{"compound": "intermetallic Cd₃HfRh₈", "space_group": "P3m1", "method": "r²SCAN+SOC", "volume [Å^3/atom]": 16.1}
{"compound": "barium calcium hafnium selenide (Ba₃CaHf₂Se₈)", "space_group": "P3̄m1", "method": "GW (G₀W₀@HSE06)", "calculated E_g (direct) [eV]": 3.276}
{"compound": "tetragonal CHN", "space_group": "I4mm", "system": "at 1 GPa", "method": "MGGAC", "calculated energy gap [eV]": 7.47}
{"compound": "CGe₈Pb", "space_group": "R3m", "method": "r²SCAN+rVV10", "remark": "doubtful: it includes the strain energy of another functional's geometry", "formation enthalpy [eV per atom]": 0.40}
{"compound": "LaPb2TaO6", "space_group": "I4/m", "method": "DFT-PBEsol", "mass per unit volume [g/cm^3]": 9.101, "nearest-neighbor distance averaged over all atoms [angstrom]": 2.152, "lattice parameter along the a axis [angstrom]": 5.917, "unit cell dimension c [angstrom]": 8.653, "La-site bond length averaged over the 6 nearest neighbours [angstrom]": 2.362}
{"compound": "Ti3ZrBi2P2", "space_group": "P-3m1", "system": "P3m1 order with 4% unlike pairs", "method": "PET-OMat-S (machine-learned potential)", "arithmetic mean of the Voigt and Reuss shear moduli [GPa]": 53.13, "modulus of elasticity (Hill average) [GPa]": 135.7, "highest Γ-point phonon frequency of the simulation cell [cm^-1]": 395.5, "Poisson's ratio ν_H in the Hill approximation": 0.277, "longitudinal acoustic velocity (polycrystalline average) [km s⁻¹]": 4.795, "polycrystalline shear wave velocity [km s⁻¹]": 2.663}
{"compound": "Hf2In2C", "space_group": "R-3m", "system": "+3% biaxial strain in the (0001) plane", "method": "DFT-PBEsol", "calculated energy gap [eV]": 0.00}
{"compound": "zirconium iron antimonide (ZrFeSb)", "space_group": "P6₃mc", "method": "SCAN+rVV10", "remark": "doubtful", "formation enthalpy [eV per atom]": -0.48}
{"compound": "D019 InNi₃", "system": "at p = 8 GPa", "method": "r²SCAN+rVV10", "net spin moment [μB per atom]": 0.21}
{"compound": "CdPb₅Se₃Te₃", "space_group": "P3m1", "method": "DFT-PBEsol", "remark": "doubtful", "electron effective mass m* [mₑ]": 0.16}
{"compound": "Cl₄H₂Si₂", "space_group": "P2₁/c", "method": "r²SCAN+rVV10", "remark": "without LO-TO splitting", "highest Γ-point phonon frequency [cm^-1]": 2275}
{"compound": "intermetallic FeCo₄Pd₈", "space_group": "C2/m", "system": "at p = 8 GPa", "method": "DFT-HSE06", "calculated energy gap [eV]": 0.00}
{"compound": "niobium titanium nitride (NbTiN)", "space_group": "P4/nmm", "method": "BEEF-vdW", "formation enthalpy [eV per atom]": -0.79}
{"compound": "Pb₅STe₄", "space_group": "R3̄m", "system": "+2.25% (112̄0) biaxial strain", "method": "MS2", "volume [Å^3/atom]": 32.7}
{"compound": "intermetallic Au₂InBi", "space_group": "P4/mmm", "method": "DFT-PBEsol", "calculated energy gap [eV]": 0.00}
{"compound": "GeSi₂Sn", "space_group": "Pmm2", "method": "DFT-PBEsol", "lowest optical-branch frequency at the BZ center (negative for an imaginary mode) [cm^-1]": 72.71}